DFT results

Li3La3Pd2PtSi3 [#44]; AM05 (remark: doubtful: the gap is so narrow that the bands may be inverted); effective mass of electrons 0.32 m_0
LiTlO [C2/m]; r²SCAN+D3(BJ) (remark: doubtful); effective mass of electrons 0.37 m_0
Ba2LiO2F [#166]; r²SCAN+rVV10; effective mass of electrons 0.57 m_0
C6FI2N3O6 [#5]; N12 (remark: doubtful); effective mass of electrons 3.98 m_0
Sc2Si4O11 [#2], under an applied pressure of 1.5 GPa; r²SCAN+rVV10; effective mass of electrons 1.37 m_0
ordered AgAl0.5Ga0.5Se2 [#82], (001) in-plane biaxial strain of +1.6%; r2SCAN; effective mass of electrons 0.13 m_0
As2S3 [#11], at the lattice parameters of Sb2S3; PBEsol+D3(BJ) (remark: doubtful); effective mass of electrons 0.17 m_0
MgZn5S4Se2 [P3m1]; HSE06; effective mass of electrons 0.19 m_0
PbBiAsSe5 [#2]; PBEsol; effective mass of electrons 0.30 m_0
Hf2PtS2Se4 [Cm], +1% uniaxial strain along [001]; HSE06+D3(BJ); effective mass of electrons 1.38 m_0
LiHgPS4 [#82]; PBEsol; effective mass of electrons 0.43 m_0
ordered PbSnSe0.5Te1.5 [#12]; r2SCAN (remark: doubtful); effective mass of electrons 0.13 m_0
PbSiO3 [#59], at the lattice parameters of PbCO3; LDA (remark: doubtful); effective mass of electrons 0.84 m_0
ScInSi2O7 [#74]; PBEsol; effective mass of electrons 0.43 m_0
SnGeSeTe [R3m]; PBEsol (remark: doubtful: the gap is so narrow that the bands may be inverted); effective mass of electrons 0.12 m_0
In2Hf2O7 [#12]; HSE06; effective mass of electrons 0.46 m_0
InTlF6 [#148]; TASK; effective mass of electrons 0.66 m_0
BiSeI [#11]; LDA; effective mass of electrons 0.19 m_0
ordered Cd0.625Hg0.375S [#156], (11-20) in-plane biaxial strain of +1.6%; r2SCAN; effective mass of electrons 0.09 m_0
rhombohedral WS2, +1.5% shear deformation between [1-100] and [11-20]; r²SCAN+D3(BJ) (remark: doubtful); effective mass of electrons 0.57 m_0
MgCdZn2S4 [R3m], +1.5% biaxial strain in the (0001) plane, other dimensions held; LDA; effective mass of electrons 0.16 m_0
C8H8Br4 [#14], under an applied pressure of 1.5 GPa; rVV10 (remark: doubtful); effective mass of electrons 2.07 m_0
PbCdSe2 [P3m1], at 4 GPa; HSE06; effective mass of electrons 0.69 m_0
ordered Cd0.8Mg0.2S0.6Te0.4 [#8]; PBEsol; effective mass of electrons 0.11 m_0